Calculated properties

triclinic C34H42N6NiS4 (P-1), pressure: 0.5 GPa / rVV10 (remark: doubtful: the cell isn't fully relaxed; without LO-TO splitting) / highest optical phonon frequency at Γ: 3155 cm^-1
monoclinic PbH4O2Br2 (C2/m) / DFT-PBEsol (remark: without LO-TO splitting) / highest optical phonon frequency at Γ: 3448 cm^-1
rhombohedral ordered IrSbTe0.25S0.75 (R3) / DFT-PBEsol (remark: without LO-TO splitting) / highest optical phonon frequency at Γ: 331 cm^-1
In5GaAs3Sb3 (Pmm2) / DFT-PBEsol (remark: without LO-TO splitting) / highest optical phonon frequency at Γ: 219 cm^-1
orthorhombic PdNiCuIn (Pmmm) / SevenNet-0 (machine-learned potential) (remark: without LO-TO splitting) / highest optical phonon frequency at Γ: 215 cm^-1
Sn2SSe, sheet / DFT (LDA) (remark: without LO-TO splitting) / highest optical phonon frequency at Γ: 272 cm^-1
tetragonal YPt2Ge2 (P4/nmm), pressure: 6 GPa / CHGNet 0.3.0 (machine-learned potential) (remark: without LO-TO splitting) / highest optical phonon frequency at Γ: 233 cm^-1
tetragonal ordered Ga0.5Al0.5As (P-4m2) / DFT-PBEsol (remark: without LO-TO splitting) / highest optical phonon frequency at Γ: 383 cm^-1
W2Ru5Ni (Amm2) / DFT-PBEsol (remark: without LO-TO splitting) / highest optical phonon frequency at Γ: 263 cm^-1
tetragonal ordered Hf0.5Zr0.5Pt6In (I4/mmm) / DFT-PBEsol (remark: without LO-TO splitting) / highest optical phonon frequency at Γ: 203 cm^-1
monoclinic CrRu2Pt6 (C2/m) / MACE-MPA-0 (machine-learned potential) (remark: not the ground state; without LO-TO splitting) / highest optical phonon frequency at Γ: 222 cm^-1
monoclinic NaHfPO5 (C2/c) / SevenNet-0+D3(BJ) (machine-learned potential) (remark: without LO-TO splitting) / highest optical phonon frequency at Γ: 1051 cm^-1